A Ga atom (bonded to 4 O at 1.81 to 1.94 Å) in amorphous InGaZnO4 of low density (5.24 g/cm³) (defect-free, quenched sample 7) was studied in r²SCAN (remark: such values missed their lab check; a learned potential made the glass; the sign means little, as η is near 1), where its ⁷¹Ga quadrupole coupling constant (C_Q) equals 23.0 MHz and its asymmetry parameter of the nuclear quadrupole interaction equals 0.90.

Within optB88-vdW//rev-vdW-DF2, adsorbed TaF4 on Al-terminated Al3Ta(110) (remark: the same calculation in rev-vdW-DF2 missed its lab check) is found to have a binding energy to the surface (negative if bound) of -3.15 eV and a formation energy referenced to solid Ta and gas-phase HF and H2 of -6.38 eV.

Within HSE06 on r2SCAN+rVV10 geometries, monolayer HfSe2 on a polar monolayer of α-In2Se3-type In2S3 (1×1 on 1×1 cells, the polar layer strained to fit, the polar layer's dipole away from HfSe2, which lies on its sixfold side) (remark: not checked against measurements) is found to have a vacuum-aligned VBM at Γ (upper-side vacuum) of -6.104 eV, a layer-resolved VBM weight (layer 1, numbered bottom to top) of 0.00 %, a layer-resolved VBM weight (layer 2, numbered bottom to top) of 100 %, an E_C(Γ) − E_vac,top of -5.354 eV, a layer-projected weight of the conduction band minimum (CBM) on layer 1 from the bottom of 97 % and a layer-projected weight of the conduction band minimum (CBM) on layer 2 from the bottom of 3 %.

NiAl (nickel monoaluminide) in Pm-3m (biaxial tension, ε_xx = ε_yy, σ_zz = 0, z ⊥ (110)) was studied in r²SCAN, where its d(Ni–Al) of the most stretched bond at biaxial strain ε = 10% equals 2.725 Å, its d(Ni–Al) of the most stretched bond at biaxial strain ε = 12% equals 2.774 Å, its d(Ni–Al) of the most stretched bond at biaxial strain ε = 13% equals 2.799 Å and its d(Ni–Al) of the most stretched bond at biaxial strain ε = 14% equals 2.824 Å.

A surface Zr atom (bonded to 6 O, and to N of the adsorbate; 0.8 Å below the adsorbate-free surface's top heavy atom) beside the adsorbed product of the step SiMe3(NMe2) → SiMe3* + NMe2* on bare monoclinic ZrO2(-111) (coverage 0.75 per nm²) was studied in HSE06 ΔSCF on r2SCAN+rVV10 geometries (remark: its lab check passed, but had no case like this; its calibration, in a metal, may not carry over; the product may have lower forms; less sure for a transition metal in a compound), where its Zr 3d5/2 BE (vs. E_vac of the adsorbate-free surface, one-point calibration to experiment) equals 186.97 eV.

Within harmonic transition-state theory on r2SCAN+rVV10//rev-vdW-DF2, the decomposition of adsorbed Ti(N(CH3)2)(NH) to adsorbed Ti(NH) and N(CH3)2 species on the N/Ti-terminated (100) surface of TiN (remark: the same calculation in rev-vdW-DF2 missed its lab check on barriers; an earlier saddle may be higher) is found to have a decadic logarithm of the forward rate coefficient in s⁻¹ at 200 °C of -5.4, a decadic logarithm of the forward rate coefficient in s⁻¹ at 300 °C of -2.2, a decadic logarithm of the forward rate coefficient in s⁻¹ at 400 °C of 0.0 and a log₁₀(k_−1/s⁻¹), reverse step, per site with θ = 1 for each reacting adsorbate, T = 300 °C of 11.1.

Within HSE06, a complex of a substitutional Ga impurity at the Si site and a Si vacancy (Ga_Si–V_Si) in zinc-blende SiGe (atomically ordered alloy, net magnetization 1 μB/cell (q = 0), 0 μB/cell (q = -1)) (remark: the same atoms are lower as another defect; the spin is unsure; may be a broken-symmetry spin state) is found to have a mass-weighted structural difference ΔQ = (Σ m_i ΔR_i²)^½ between charge states 0 and -1 of 2.78 amu^½ Å and a largest shift in atomic position between the relaxed 0 and -1 charge states of 0.27 Å.

ScCp2 adsorbed on Al/Sc-terminated Al3Sc(111) was studied in rev-vdW-DF2 (remark: this method missed its lab check), where its formation energy referenced to solid Sc and gas-phase CH4 and H2 equals 7.99 eV.

Within ωB97M-V//ωB97X-D3(BJ), the CHF2 + F channel of gas-phase CHF3 dissociation (remark: not checked against measurements) is found to have a bond dissociation energy at 0 K of 5.44 eV.

Within transition-state theory with Eckart tunneling on r2SCAN-D4//ωB97X-D3(BJ), the gas-phase oxidative addition Ir(C2H4)(acac) + NH3 → IrH(C2H4)(acac)(NH2) (acac: acetylacetonate) (remark: the same calculation in ωB97M-V missed its lab check on rates; overstated, as the saddle lies below the reactants; may be far slower at low pressure; the pair may be trapped as a complex) is found to have a log10 of the bimolecular rate constant in cm³/(molecule·s) at 100 °C (high-pressure limit) of -9.3, a log10 of the bimolecular rate constant in cm³/(molecule·s) at 200 °C (high-pressure limit) of -9.2, a log10 of the bimolecular rate constant in cm³/(molecule·s) at 300 °C (high-pressure limit) of -9.2 and a log10 of the bimolecular rate constant in cm³/(molecule·s) at 400 °C (high-pressure limit) of -9.2.

Within r2SCAN+rVV10 on rescaled rev-vdW-DF2 geometries, the Si-terminated PtSi(011) surface with one Si atom at 5.1 Å depth replaced by Mg (indices refer to a cell with b < a < c) (remark: the same calculation in rev-vdW-DF2 missed its lab check on pure metals) is found to have a substitutional energy of Mg at the Si site (μ_Mg and μ_Si from the pure solids) of -0.54 eV.

Within transition-state theory with Eckart tunneling on PBE0-D3(BJ)//ωB97X-D3(BJ), the gas-phase reaction HfCl4 + cyclo[OSiH2OSiH2OSiH2OSiH2] → Hf(OSiH2OSiH2OSiH2OSiH2Cl)Cl3 (second reactant: a molecular model of a siloxane ring of four Si; surface modeled: silica) (remark: not checked against measurements; another of the model's groups binds in the highest saddle, which may lie too low) is found to have a log10 of the bimolecular rate constant in cm³/(molecule·s) at 100 °C (high-pressure limit) of -20.5, a log10 of the bimolecular rate constant in cm³/(molecule·s) at 200 °C (high-pressure limit) of -19.5, a log10 of the bimolecular rate constant in cm³/(molecule·s) at 300 °C (high-pressure limit) of -18.8 and a log10 of the bimolecular rate constant in cm³/(molecule·s) at 400 °C (high-pressure limit) of -18.2.